Calculated properties

Crystal	Space group	System	Theory	Result
BaCuPO4	I-4	-	SevenNet-l3i5 (machine-learned potential)	formation enthalpy -2.11 eV atom⁻¹
Ag3Cu5	P2/m	(001) biaxial strain, ε = -1.5%	r2SCAN	volume 13.7 A^3/atom
Cs2KRhF6	Fm-3m	-	HSE06	theoretical lowest direct bandgap 4.661 eV
RhCo4Ga5	P4/mmm	-	PBEsol	volume 11.9 A^3/atom